First-principles data

compound; system; method; remark; C_Q(¹⁷O) [MHz]
amorphous InGaZnO4 generated with a cooling rate of 270 K/ps; "O atom (bonded to 1 Ga and 3 Zn; 3.93 Å from the defect) at interstitial H (charge +1; as a hydroxyl; nearest metals Ga at 2.3 Å, Zn at 2.5 Å, Zn at 2.7 Å, In at 2.8 Å and In at 3.5 Å)"; LAK on r2SCAN geometries; "such values missed their lab check; a learned potential made the glass; includes a lasting rearrangement of the glass"; -2.74